RPBE at r2SCAN's lattice gives a pair made of an interstitial H atom and a missing Zr atom in ZrSiO₄ in #141 (charge state -3, C1 symmetry) a H–O bond length at the defect of 0.982 Å and a H...O separation between the hydrogen of the defect and the closest acceptor it points towards of 2.086 Å.